With r2SCAN+rVV10, we obtain for a 180° domain wall on the (010) plane of Pca2_1 Hf$_{0.5}$Zr$_{0.5}$O$_{2}$ (with the tetragonal pattern kept and the polar layers in register, cations ordered in planes that alternate along c) a Hf mean bond length (domain interior) of 2.144 Å, a Zr mean bond length (domain interior) of 2.159 Å, an avg. Hf bond length, DW region of 2.156 Å, an avg. Zr bond length, DW region of 2.182 Å, an average Hf bond length at the saddle point of domain-wall motion of 2.202 Å and an average Zr bond length at the saddle point of domain-wall motion of 2.212 Å.

Calculations on a 180° domain wall on the (010) plane of Pca2_1 HfO$_{2}$ (with the tetragonal pattern kept and the polar layers shifted by half a cell) with r2SCAN+rVV10 yield a Hf mean bond length (domain interior) of 2.143 Å, an avg. Hf bond length, DW region of 2.178 Å and an average Hf bond length at the saddle point of domain-wall motion of 2.127 Å.

With r2SCAN+rVV10, we obtain for an anatase-based superlattice with TiO$_{2}$ and HfO$_{2}$ layers parallel to the (100) plane (alternating 1 and 1 cation layers, stress-free, space group P21/m) (remark: not checked against measurements) an average bond length at the Hf sites of 2.058 Å, a shortest Hf bond length of 2.019 Å, a Hf effective coordination number of 5.9, a greatest distance of any Hf atom from its ideal site of 0.14 Å, an average bond length at the Ti sites of 1.950 Å and a shortest Ti bond length of 1.846 Å.

With r2SCAN+rVV10, we obtain for the 180° domain wall on (010) in polar orthorhombic (Pca21) Hf0.821Ti0.179O2 (with the tetragonal pattern reversed and the polar layers in register, which is locally Pbca, one random arrangement of 168 sites) a Hf mean bond length (domain interior) of 2.140 Å, a Ti mean bond length (domain interior) of 2.056 Å and an avg. Hf bond length, DW region of 2.140 Å.

With r2SCAN+rVV10, we obtain for the 180° domain wall on (010) in polar orthorhombic (Pca21) Hf0.75Zr0.25O2 (with the tetragonal pattern kept and the polar layers shifted by half a cell, cations ordered with one Zr in each 12-atom cell) a Hf mean bond length (domain interior) of 2.144 Å, a Zr mean bond length (domain interior) of 2.159 Å, an avg. Hf bond length, DW region of 2.169 Å, an avg. Zr bond length, DW region of 2.232 Å, an average Zr bond length at the saddle point of domain-wall motion of 2.162 Å and an average Hf bond length at the saddle point of domain-wall motion of 2.119 Å.